1. (In₀.₆₂₅Gd₀.₃₇₅)₂O₃ (Ia3̄, #206), randomly substituted solid solution: r²SCAN mixing energy 43.9 meV atom⁻¹, regular-solution interaction parameter 0.468 eV per shared site, ρ_calc 7.29 g/cm3, volume in excess of the Vegard's law prediction 0.3 %
2. GaP₀.₉₂₃N₀.₀₇₇ (F4̄3m, #216), randomly substituted solid solution: r²SCAN mixing energy 46.5 meV atom⁻¹, regular-solution interaction parameter 1.311 eV per shared site, ρ_calc 4.25 g/cm3, volume in excess of the Vegard's law prediction -0.2 %
3. MgZnO (87.7% Mg) (Fm3̄m, #225), randomly substituted solid solution: r²SCAN mixing energy -1.4 meV atom⁻¹, regular-solution interaction parameter -0.025 eV per shared site, ρ_calc 4.03 g/cm3, volume in excess of the Vegard's law prediction 0.0 %
4. GdTa0.875Nb0.125O4 (C2/c), random alloy: r²SCAN mixing energy 0.1 meV atom⁻¹, regular-solution interaction parameter 0.007 eV per shared site, total spin moment per atom 0.00 μB/atom, ρ_calc 8.56 g/cm3, volume in excess of the Vegard's law prediction 0.0 %
5. Ge₀.₉₃₈Fe₀.₀₆₂Se₂ (I4̄2d, #122), randomly substituted solid solution: r²SCAN+rVV10 mixing energy 9.9 meV atom⁻¹, regular-solution interaction parameter 0.508 eV per shared site, total spin moment per atom 0.08 μB/atom, ρ_calc 4.76 g/cm3, volume in excess of the Vegard's law prediction 0.1 %
6. SrSi₀.₆₂₅Ge₀.₃₇₅O₃ (C2/c, #15), randomly substituted solid solution: r²SCAN mixing energy 2.7 meV atom⁻¹, regular-solution interaction parameter 0.058 eV per shared site, ρ_calc 3.91 g/cm3, volume in excess of the Vegard's law prediction 0.0 %
7. Cu₂Zn₀.₅Mg₀.₅SiSe₄ (Pmn2₁, #31), randomly substituted solid solution: r²SCAN mixing energy 1.5 meV atom⁻¹, regular-solution interaction parameter 0.048 eV per shared site, ρ_calc 4.97 g/cm3, volume in excess of the Vegard's law prediction 0.0 %
8. Al₃.₇₅Fe₀.₂₅C₃ (R3̄m, #166), randomly substituted solid solution: r²SCAN mixing energy 39.9 meV atom⁻¹, regular-solution interaction parameter 1.191 eV per shared site, ρ_calc 3.12 g/cm3, volume in excess of the Vegard's law prediction 1.2 %
9. AgGa(S₀.₆₂₅Se₀.₃₇₅)₂ (I4̄2d, #122), randomly substituted solid solution: r²SCAN mixing energy 5.3 meV atom⁻¹, regular-solution interaction parameter 0.045 eV per shared site, ρ_calc 5.06 g/cm3, volume in excess of the Vegard's law prediction -0.2 %
10. NiZn₀.₇₆₂Sc₀.₂₃₈Sb (F4̄3m, #216), randomly substituted solid solution: r²SCAN mixing energy 36.6 meV atom⁻¹, regular-solution interaction parameter 0.605 eV per shared site, ρ_calc 7.62 g/cm3, volume in excess of the Vegard's law prediction 0.8 %
11. Y₃Ru₀.₅Rh₀.₅ (Pnma, #62), randomly substituted solid solution: r²SCAN mixing energy 3.0 meV atom⁻¹, regular-solution interaction parameter 0.048 eV per shared site, total spin moment per atom 0.05 μB/atom, ρ_calc 5.65 g/cm3, volume in excess of the Vegard's law prediction 0.0 %
12. Ni₀.₇₅Mg₀.₂₅MoO₄ (P2/c, #13), randomly substituted solid solution: r²SCAN+U mixing energy 0.7 meV atom⁻¹, regular-solution interaction parameter 0.022 eV per shared site, total spin moment per atom 0.00 μB/atom, ρ_calc 5.44 g/cm3, volume in excess of the Vegard's law prediction -0.1 %
13. (Gd₀.₆₂₅Y₀.₃₇₅)₂Ti₂O₇ (Fd3̄m, #227), randomly substituted solid solution: r²SCAN mixing energy 0.1 meV atom⁻¹, regular-solution interaction parameter 0.002 eV per shared site, ρ_calc 5.99 g/cm3, volume in excess of the Vegard's law prediction 0.0 %
14. Nb₃Te₀.₅Ga₀.₅ (Pm3̄n, #223), randomly substituted solid solution: r²SCAN mixing energy -20.7 meV atom⁻¹, regular-solution interaction parameter -0.331 eV per shared site, ρ_calc 8.81 g/cm3, volume in excess of the Vegard's law prediction 0.2 %
15. Ni₀.₅Fe₀.₅WO₄ (P2/c, #13), randomly substituted solid solution: r²SCAN+U mixing energy 1.4 meV atom⁻¹, regular-solution interaction parameter 0.035 eV per shared site, total spin moment per atom 0.00 μB/atom, ρ_calc 7.69 g/cm3, volume in excess of the Vegard's law prediction -0.2 %
16. Zr₁.₂₅Sc₃.₇₅Si₃ (P6₃/mcm, #193), randomly substituted solid solution: r²SCAN mixing energy 11.5 meV atom⁻¹, regular-solution interaction parameter 0.098 eV per shared site, ρ_calc 3.90 g/cm3, volume in excess of the Vegard's law prediction -0.3 %
17. MgZnSe (37.8% Mg) (F4̄3m, #216), randomly substituted solid solution: r²SCAN+rVV10 mixing energy 13.1 meV atom⁻¹, regular-solution interaction parameter 0.112 eV per shared site, ρ_calc 4.50 g/cm3, volume in excess of the Vegard's law prediction 0.0 %
18. Sc₀.₆₂₅Y₀.₃₇₅AlO₃ (Pnma, #62), randomly substituted solid solution: r²SCAN mixing energy 16.9 meV atom⁻¹, regular-solution interaction parameter 0.360 eV per shared site, ρ_calc 4.70 g/cm3, volume in excess of the Vegard's law prediction 0.3 %
19. Nb2Al0.5Ga0.5C (P63/mmc), random alloy: r²SCAN mixing energy 3.5 meV atom⁻¹, regular-solution interaction parameter 0.056 eV per shared site, ρ_calc 7.05 g/cm3, volume in excess of the Vegard's law prediction 0.0 %
20. Sn₀.₈₇₅Rh₀.₁₂₅S (Pnma, #62), randomly substituted solid solution: r²SCAN+rVV10 (remark: The cell didn't keep the structure that is given, since its atoms moved up to 1.4 Å from their sites, so its values are those of a distorted form) mixing energy 60.0 meV atom⁻¹, regular-solution interaction parameter 1.097 eV per shared site, ρ_calc 5.19 g/cm3, volume in excess of the Vegard's law prediction 1.7 %
21. Al₀.₇₃₃Ru₀.₂₆₇As (F4̄3m, #216), randomly substituted solid solution: r²SCAN mixing energy 134.1 meV atom⁻¹, regular-solution interaction parameter 1.371 eV per shared site, total spin moment per atom 0.01 μB/atom, ρ_calc 4.53 g/cm3, volume in excess of the Vegard's law prediction 1.0 %
22. LaSbP (75.6% P) (Fm3̄m, #225), randomly substituted solid solution: r²SCAN+rVV10 mixing energy 35.2 meV atom⁻¹, regular-solution interaction parameter 0.381 eV per shared site, ρ_calc 5.43 g/cm3, volume in excess of the Vegard's law prediction 0.1 %
23. Sn₀.₆₁₉Ti₀.₃₈₁O₂ (P4₂/mnm, #136), randomly substituted solid solution: r²SCAN mixing energy 24.5 meV atom⁻¹, regular-solution interaction parameter 0.311 eV per shared site, ρ_calc 5.97 g/cm3, volume in excess of the Vegard's law prediction 0.4 %
24. Y₀.₇₅La₂.₂₅Ru (Pnma, #62), randomly substituted solid solution: r²SCAN mixing energy 6.0 meV atom⁻¹, regular-solution interaction parameter 0.043 eV per shared site, ρ_calc 6.58 g/cm3, volume in excess of the Vegard's law prediction 0.8 %
25. ZnSn₀.₅Si₀.₅P₂ (I4̄2d, #122), randomly substituted solid solution: r²SCAN mixing energy 18.3 meV atom⁻¹, regular-solution interaction parameter 0.293 eV per shared site, ρ_calc 4.02 g/cm3, volume in excess of the Vegard's law prediction 0.0 %
26. ZnGa1.5Rh0.5O4 (Fd-3m), random alloy: r²SCAN mixing energy -8.3 meV atom⁻¹, regular-solution interaction parameter -0.154 eV per shared site, ρ_calc 6.45 g/cm3, volume in excess of the Vegard's law prediction 0.0 %
27. Fe₀.₂₃₃Ta₀.₇₆₇B (Cmcm, #63), randomly substituted solid solution: r²SCAN mixing energy 99.6 meV atom⁻¹, regular-solution interaction parameter 1.114 eV per shared site, total spin moment per atom 0.30 μB/atom, ρ_calc 12.58 g/cm3, volume in excess of the Vegard's law prediction 2.9 %
28. AgInSe1.25S0.75 (I-42d), random alloy: r²SCAN+rVV10 mixing energy 2.3 meV atom⁻¹, regular-solution interaction parameter 0.020 eV per shared site, ρ_calc 5.47 g/cm3, volume in excess of the Vegard's law prediction -0.3 %
29. AlNb0.25Ta0.75O4 (C2/m), random alloy: r²SCAN mixing energy 0.2 meV atom⁻¹, regular-solution interaction parameter 0.006 eV per shared site, ρ_calc 5.89 g/cm3, volume in excess of the Vegard's law prediction 0.0 %
30. Bi₂Te₂Se₀.₄S₀.₆ (R3̄m, #166), randomly substituted solid solution: r²SCAN+rVV10 mixing energy 1.9 meV atom⁻¹, regular-solution interaction parameter 0.039 eV per shared site, ρ_calc 7.44 g/cm3, volume in excess of the Vegard's law prediction -0.2 %
31. Ba₃Mn₁.₅V₀.₅O₈ (R3̄m, #166), randomly substituted solid solution: r²SCAN+U mixing energy 0.1 meV atom⁻¹, regular-solution interaction parameter 0.005 eV per shared site, total spin moment per atom 0.00 μB/atom, ρ_calc 5.29 g/cm3, volume in excess of the Vegard's law prediction 0.0 %
32. In0.636Sb0.364P (F-43m), random alloy: r²SCAN+rVV10 (remark: The cell didn't keep the structure that is given, since its atoms moved up to 1.6 Å from their sites, so its values are those of a distorted form) mixing energy -5.2 meV atom⁻¹, regular-solution interaction parameter -0.045 eV per shared site, ρ_calc 4.79 g/cm3, volume in excess of the Vegard's law prediction -5.4 %